{"compound": "amorphous In-Ga-Zn-O (In:Ga:Zn = 1:4:1)", "system": "Ga atom (bonded to 6 O at 1.92 to 2.04 Å), quenched structure 4, no defects", "method": "r²SCAN", "remark": "such values missed their lab check; a learned potential made the glass", "gallium-71 quadrupolar coupling C_Q [MHz]": 11.5, "quadrupolar asymmetry": 0.37}
{"compound": "amorphous In-Ga oxide (In:Ga = 1:5)", "system": "Ga atom (bonded to 5 O at 1.88 to 2.08 Å), defect-free, quenched sample 8", "method": "r²SCAN", "remark": "such values missed their lab check; a learned potential made the glass", "gallium-71 quadrupolar coupling C_Q [MHz]": -13.1, "quadrupolar asymmetry": 0.73}
{"compound": "non-crystalline Ga-Zn oxide of metal composition Ga:Zn = 5:1", "system": "Ga atom (bonded to 5 O; 2.11 Å from the defect) at an O vacancy holding one H (charge +1; as H on metal; the missing O was bonded to 3 Ga and 1 Zn; nearest metals Ga at 1.7 Å, Ga at 2.1 Å, Ga at 2.3 Å, Zn at 2.8 Å and Ga at 3.5 Å)", "method": "r²SCAN", "remark": "such values missed their lab check; a learned potential made the glass", "gallium-71 quadrupolar coupling C_Q [MHz]": 21.1, "quadrupolar asymmetry": 0.72}
{"compound": "amorphous Ga-Zn oxide (Ga:Zn = 2:1)", "system": "Ga atom (bonded to 5 O; 3.17 Å from the defect) at interstitial H (charge +1; as a hydroxyl; nearest metals Ga at 2.3 Å, Zn at 2.5 Å, Zn at 2.5 Å, Ga at 2.9 Å and Ga at 3.1 Å)", "method": "r²SCAN", "remark": "such values missed their lab check; a learned potential made the glass; the sign means little, as η is near 1", "gallium-71 quadrupolar coupling C_Q [MHz]": 21.0, "quadrupolar asymmetry": 0.94}